Calculations on F interstitial in 2:1:1 (In:Ga:Zn) amorphous In-Ga-Zn oxide (site of a twofold-coordinated fluoride anion at charge -1, F–Zn distances of 1.96 and 2.03 Å, Fermi energy at the conduction band edge, with respect to ½F2) with HSE06 (relaxed in HSE06) (remark: a learned potential made the glass; not checked against measurements; one site in one model) yield an E_f (q = -1) of -3.02 eV.

Calculations on dissociative electron ionisation of an isolated GaH2(OH2) molecule into GaH2⁺, neutral H2O and 2 outgoing electrons with r²SCAN-D4//ωB97X-D3(BJ) (remark: not checked against measurements) yield a 0 K thermochemical limit for the reaction of 7.59 eV.